Simulation summary

Formula & Space group & System & Theory & Result \\
\hline
Tl$_{2}$VF$_{4}$ & #139 & +2.4% biaxial strain in the (001) plane & DFT (LDA) & D(E) averaged from about 0.2 eV below to about 0.2 eV above E$_{F}$ 0.414 states/eV per atom; spin polarization near the Fermi level 85.83 %; maximum local spin moment 2.870 Bohr magnetons \\
AlCuLu & #194 & - & DFT-HSE06 & D(E) averaged from about 0.2 eV below to about 0.2 eV above E$_{F}$ 0.384 states/eV per atom \\
Ni8Ga & I4/mmm & - & DFT-PBEsol & D(E) averaged from about 0.2 eV below to about 0.2 eV above E$_{F}$ 1.399 states/eV per atom; spin polarization near the Fermi level -56.96 %; G$_{H}$ 94.73 GPa; Young's modulus (Voigt–Reuss–Hill average) 248.6 GPa; elastic stiffness coefficient c$_{11}$ 377.5 GPa; elastic stiffness coefficient c$_{12}$ 102.7 GPa \\
CuCo$_{2}$Ti$_{3}$ & #164 & - & PBEsol+SOC & D(E) averaged from about 0.2 eV below to about 0.2 eV above E$_{F}$ 1.064 states/eV per atom; maximum local spin moment 0.651 Bohr magnetons; largest magnitude of the atomic orbital moment μ$_{L}$ 0.029 Bohr magnetons \\
NiTaP & #194 & - & DFT-PBEsol & D(E) averaged from about 0.2 eV below to about 0.2 eV above E$_{F}$ 0.332 states/eV per atom; G$_{H}$ 98.51 GPa; Young's modulus (Voigt–Reuss–Hill average) 260.3 GPa; elastic stiffness coefficient c$_{11}$ 401.0 GPa; elastic stiffness coefficient c$_{12}$ 242.0 GPa; elastic stiffness coefficient c$_{13}$ 159.2 GPa \\
Zn$_{2}$AgBa & #225 & - & DFT-PBEsol & D(E) averaged from about 0.2 eV below to about 0.2 eV above E$_{F}$ 0.794 states/eV per atom; Fermi-surface average of v$_{F}$ 4.478 10⁵ m/s; Drude plasma energy ħω_p averaged over directions 4.680 eV; ⟨ρλ⟩ (orientational average) 11.01 10⁻¹⁶ Ω m² \\
Ag$_{3}$CaB & #187 & - & LDA (VWN) & D(E) averaged from about 0.2 eV below to about 0.2 eV above E$_{F}$ 0.409 states/eV per atom \\
MnCo & Pm-3m & +1.2% biaxial strain in the (110) plane & DFT-PBEsol & D(E) averaged from about 0.2 eV below to about 0.2 eV above E$_{F}$ 0.902 states/eV per atom; Fermi-surface average of v$_{F}$ 3.147 10⁵ m/s; spin polarization near the Fermi level 82.17 %; maximum local spin moment 2.739 Bohr magnetons; E$_{strained}$ − E$_{unstrained}$ 4.220 meV per atom; mean in-plane normal stress in the tension-positive convention 4.958 GPa \\
AlGa$_{2}$ZnIr$_{2}$Ti$_{3}$ & #38 & - & r2SCAN+SOC & D(E) averaged from about 0.2 eV below to about 0.2 eV above E$_{F}$ 0.718 states/eV per atom \\
InTi$_{3}$N & #47 & on the lattice of Zr3InN & WC & D(E) averaged from about 0.2 eV below to about 0.2 eV above E$_{F}$ 0.882 states/eV per atom \\
Sr2Mg2HfScPt4 & C222 & - & HISS+SOC & D(E) averaged from about 0.2 eV below to about 0.2 eV above E$_{F}$ 0.387 states/eV per atom \\
Cu$_{2}$GeSTe$_{2}$ & #44 & +1.5% uniaxial strain along [001] & DFT-PBEsol & D(E) averaged from about 0.2 eV below to about 0.2 eV above E$_{F}$ 0.262 states/eV per atom; E$_{strained}$ − E$_{unstrained}$ 0.520 meV per atom; uniaxial stress (tension positive) 0.502 GPa \\
InGa3N2As2 & R3m & - & DFT-r2SCAN & D(E) averaged from about 0.2 eV below to about 0.2 eV above E$_{F}$ 0.177 states/eV per atom \\
WPdP$_{2}$ & #194 & - & DFT-PBEsol & D(E) averaged from about 0.2 eV below to about 0.2 eV above E$_{F}$ 0.240 states/eV per atom; G$_{H}$ 77.07 GPa; Young's modulus (Voigt–Reuss–Hill average) 204.9 GPa; elastic stiffness coefficient c$_{11}$ 264.1 GPa; elastic stiffness coefficient c$_{12}$ 146.0 GPa; elastic stiffness coefficient c$_{13}$ 169.6 GPa \\
NbRu3RhAl3 & Amm2 & - & OFR2 & D(E) averaged from about 0.2 eV below to about 0.2 eV above E$_{F}$ 0.315 states/eV per atom \\
ScYCSe & #164 & - & DFT-PBEsol & D(E) averaged from about 0.2 eV below to about 0.2 eV above E$_{F}$ 0.093 states/eV per atom; G$_{H}$ 77.05 GPa; Young's modulus (Voigt–Reuss–Hill average) 188.4 GPa; elastic stiffness coefficient c$_{11}$ 206.3 GPa; elastic stiffness coefficient c$_{12}$ 63.74 GPa; elastic stiffness coefficient c$_{13}$ 62.24 GPa \\
Ti3NbZn2 & P4/mmm & - & DFT-r2SCAN & D(E) averaged from about 0.2 eV below to about 0.2 eV above E$_{F}$ 1.077 states/eV per atom; elastic stiffness coefficient c$_{11}$ 135.8 GPa; elastic stiffness coefficient c$_{12}$ 143.0 GPa; elastic stiffness coefficient c$_{13}$ 104.1 GPa; elastic stiffness coefficient c$_{33}$ 139.2 GPa; elastic stiffness coefficient c$_{44}$ 67.68 GPa \\
Ti$_{3}$NbSb$_{2}$P$_{2}$ & #156 & - & r2SCAN+SOC & D(E) averaged from about 0.2 eV below to about 0.2 eV above E$_{F}$ 0.408 states/eV per atom \\
In$_{2}$Ni$_{2}$LaB & #123 & - & SOGGA & D(E) averaged from about 0.2 eV below to about 0.2 eV above E$_{F}$ 0.657 states/eV per atom \\
Cu3Au-type SnNi$_{3}$ & - & - & DFT-HSE06 & D(E) averaged from about 0.2 eV below to about 0.2 eV above E$_{F}$ 0.427 states/eV per atom; Fermi-surface average of v$_{F}$ 2.330 10⁵ m/s \\
MgRuSc$_{2}$ & #123 & at 1.5 GPa & MS-B86bl & D(E) averaged from about 0.2 eV below to about 0.2 eV above E$_{F}$ 0.494 states/eV per atom; Fermi-surface average of v$_{F}$ 3.576 10⁵ m/s \\
delta-SnAu & #194 & - & rev-vdW-DF2 & D(E) averaged from about 0.2 eV below to about 0.2 eV above E$_{F}$ 0.341 states/eV per atom; Fermi-surface average of v$_{F}$ 11.39 10⁵ m/s \\
Ni$_{6}$CuNb & #65 & at 8 GPa & AM05 & D(E) averaged from about 0.2 eV below to about 0.2 eV above E$_{F}$ 1.013 states/eV per atom \\
Al$_{2}$ZnNiSr & #107 & - & DFT-HSE06 & D(E) averaged from about 0.2 eV below to about 0.2 eV above E$_{F}$ 0.471 states/eV per atom \\
Cu$_{2}$ZrY & #38 & on the lattice of YZrPd2 & r2SCAN+SOC & D(E) averaged from about 0.2 eV below to about 0.2 eV above E$_{F}$ 0.933 states/eV per atom; Fermi-surface average of v$_{F}$ 2.227 10⁵ m/s \\
W$_{5}$V$_{3}$ & #229 & - & DFT-PBEsol & D(E) averaged from about 0.2 eV below to about 0.2 eV above E$_{F}$ 0.529 states/eV per atom; G$_{H}$ 108.0 GPa; Young's modulus (Voigt–Reuss–Hill average) 287.0 GPa; elastic stiffness coefficient c$_{11}$ 455.6 GPa; elastic stiffness coefficient c$_{12}$ 191.3 GPa; elastic stiffness coefficient c$_{44}$ 94.31 GPa \\
Mo$_{6}$V & #166 & - & r2SCAN+D3(BJ) & D(E) averaged from about 0.2 eV below to about 0.2 eV above E$_{F}$ 0.493 states/eV per atom \\
CuPdLaY & #216 & - & MS1 & D(E) averaged from about 0.2 eV below to about 0.2 eV above E$_{F}$ 0.685 states/eV per atom; Fermi-surface average of v$_{F}$ 4.721 10⁵ m/s \\
Hf$_{4}$AsGeN$_{2}$ & #187 & on the lattice of Hf4AuGeN2 & OFR2 & D(E) averaged from about 0.2 eV below to about 0.2 eV above E$_{F}$ 0.358 states/eV per atom \\
Zn$_{3}$HfAg$_{2}$ & #123 & - & MS2 & D(E) averaged from about 0.2 eV below to about 0.2 eV above E$_{F}$ 0.409 states/eV per atom \\
HfIr2Ga & I4/mmm & -2.4% biaxial strain in the (001) plane, other dimensions held & r2SCAN+D3(BJ) & D(E) averaged from about 0.2 eV below to about 0.2 eV above E$_{F}$ 0.219 states/eV per atom; Fermi-surface average of v$_{F}$ 9.335 10⁵ m/s; E$_{strained}$ − E$_{unstrained}$ 31.77 meV per atom; mean in-plane normal stress in the tension-positive convention -14.54 GPa \\
HfTi3C2 & Pm & - & DFT-PBEsol & D(E) averaged from about 0.2 eV below to about 0.2 eV above E$_{F}$ 0.603 states/eV per atom; G$_{H}$ 80.10 GPa; Young's modulus (Voigt–Reuss–Hill average) 202.3 GPa; Drude plasma energy ħω_p averaged over directions 3.317 eV; ⟨ρλ⟩ (orientational average) 14.54 10⁻¹⁶ Ω m²; Poisson's ratio (Voigt–Reuss–Hill average) 0.263 \\